When a Ga atom (bonded to 4 O; 3.84 Å from the defect) at an O vacancy holding one H (charge +1; as H on metal; the missing O was bonded to 1 In, 1 Ga and 2 Zn; nearest metals Zn at 1.8 Å, In at 2.2 Å, Zn at 2.3 Å, Zn at 3.0 Å and Ga at 3.1 Å) in melt-quenched amorphous InGaZnO4 (quench rate 3 K/ps) is calculated with r²SCAN (remark: such values missed their lab check; a learned potential made the glass), the nuclear quadrupole coupling constant C_Q of ⁷¹Ga is 7.4 MHz and the EFG asymmetry parameter η is 0.40.